First-principles data

## V₅Tl in Cmmm, No. 65
HSE06 hybrid DFT results
elastic Debye temperature θD: 423.8 K

## ScPb in Pnma, No. 62
r2SCAN meta-GGA results
elastic Debye temperature θD: 198.4 K

## BaCuPb₂ in Cmcm, No. 63
r2SCAN meta-GGA results
elastic Debye temperature θD: 172.2 K

## Li₃CuCl₄ in R3m, No. 160
WC results
elastic Debye temperature θD: 212.4 K